First-principles data

Formula  System  Method  Remark  Result
an extra Rh atom in amorphous Ta75Si25  relaxed from the largest voids, mean over sites  RPBE on r²SCAN geometries  not checked against measurements; a learned potential made the glass  solution energy relative to bulk Rh -0.13 eV
an extra Sb atom in hydrogenated amorphous silicon nitride (SiN:H) with 20% H  charge +3, Fermi level at mid-gap, mean over cells' lowest sites  DFT (r2SCAN)  not checked against measurements; the glass is a bond-switching model; the guest binds to a flaw of the glass in some cells  solution energy relative to bulk Sb 5.79 eV; solution energy with a gas-phase Sb atom as reference 3.25 eV